Calculated properties

- Au2ZnSiSe2Te2 in C2: GGA-PBEsol (remark: doubtful) mh* (harmonic average over directions) 1.068 m₀
- monoclinic C₃H₈ClNO₄ in P2₁/c, at 1 GPa: r2SCAN+D3(BJ) (remark: doubtful) mh* (harmonic average over directions) 4.500 m₀
- C5H8NO3PSe in P21/c: rVV10 (remark: doubtful) mh* (harmonic average over directions) 6.133 m₀
- cubic sodium tantalum oxide (NaTaO₃) in Pm3̄m, on the lattice of NaUO3: HSE06 (remark: doubtful) mh* (harmonic average over directions) 1.691 m₀
- bcc argon in Im3̄m: LDA (remark: doubtful) mh* (harmonic average over directions) 1.850 m₀
- monoclinic AsFO in Cc, at 8 GPa: HSE06+D3 (remark: doubtful) mh* (harmonic average over directions) 1.400 m₀
- monoclinic HgPb₅S₆ in C2/m, -1.6% biaxial strain in the (001) plane: GGA-PBEsol (remark: doubtful) mh* (harmonic average over directions) 0.195 m₀
- monoclinic Cd₂HgMg₂Te₅ in Cm, +2% biaxial strain in the (001) plane: r²SCAN mh* (harmonic average over directions) 0.303 m₀, strain-induced change in total energy 4.044 meV/atom, direction-averaged in-plane stress σip (positive for tension) 0.959 GPa
- YInOSe2 in P4/nmm: TM (remark: doubtful) mh* (harmonic average over directions) 0.537 m₀
- Li2SnGeS4 in Cm: SCAN+rVV10 mh* (harmonic average over directions) 0.790 m₀
- orthorhombic AgC₄CuN₆ in Amm2, -1% biaxial strain in the (001) plane: r²SCAN (remark: doubtful) mh* (harmonic average over directions) 6.744 m₀
- trigonal BeCd₃Mg₂Se₆ in P3m1: GGA-PBEsol mh* (harmonic average over directions) 0.315 m₀
- tetragonal AsBrH₄ in P4/nmm: r2SCAN+D3(BJ) (remark: doubtful: two programs disagree under rev-vdW-DF2) mh* (harmonic average over directions) 1.516 m₀
- Br in Cmce, at 1 GPa: r2SCAN+D3(BJ) (remark: doubtful) mh* (harmonic average over directions) 2.042 m₀
- ilmenite-type magnesium metagermanate, -1.5% uniaxial strain along [1-100], other dimensions held: mBJ (remark: doubtful) mh* (harmonic average over directions) 1.883 m₀
- monoclinic Ba₃Bi₄Sc₂ in C2/m, +1.5% biaxial strain in the (100) plane, other dimensions held: r²SCAN mh* (harmonic average over directions) 0.542 m₀, strain-induced change in total energy 2.535 meV/atom, direction-averaged in-plane stress σip (positive for tension) 0.788 GPa
- C5H5N3Te in P-1: LDA (remark: doubtful) mh* (harmonic average over directions) 2.624 m₀
- tetragonal Cl₁₀KLiSn₄ in I422: r²SCAN (remark: doubtful) mh* (harmonic average over directions) 1.248 m₀
- tetragonal Mg₄RbSb₃ in P4/mmm, -0.5% uniaxial strain along [001]: AM05 mh* (harmonic average over directions) 0.537 m₀, strain-induced change in total energy 0.072 meV/atom, σ (uniaxial, tension positive) -0.137 GPa
- chalcopyrite lithium aluminum telluride, on the lattice of LiGaTe2: GGA-PBEsol mh* (harmonic average over directions) 0.412 m₀
- BaAg2O2 in I41/amd: LDA mh* (harmonic average over directions) 0.571 m₀
- orthorhombic silver thioarsenate (Ag₃AsS₄) in Pmn2₁, +4.5% shear strain between [100] and [010]: GGA-PBEsol (remark: doubtful: the gap is so narrow that the bands may be inverted) mh* (harmonic average over directions) 0.226 m₀
- cubic KTO (KTaO₃) in Pm3̄m, -0.5% biaxial strain in the (110) plane: r²SCAN (remark: doubtful) mh* (harmonic average over directions) 1.463 m₀
- rhombohedral Bi₆O₈Se in R3̄, on the lattice of Bi6O8S: GGA-PBEsol mh* (harmonic average over directions) 1.694 m₀, median energy of optical transitions 4.546 eV